crystal & theory & remark & standard deviation over samples of the +2/0 transition level, between each charge's most stable site [eV] \\
\hline
V_O in low-density a-InGaZnO4 (4.75 g/cm³) & HSE06 (relaxed in HSE06) & a learned potential made the glass; not checked against measurements; the RPA puts such levels lower in energy & 0.05 \\